Calculated properties

- CsYMnBr6 (space group P312), (11-20) surface, 3.5 Å film: LDA+U+SOC (remark: doubtful: it includes the strain energy of another functional's geometry) specific surface energy 0.21 J m⁻²
- ZnAgMg (space group P-6m2, no. 187), Li substitutional on Zn, 1 in every 12 substituted: r2SCAN substitutional energy -0.13 eV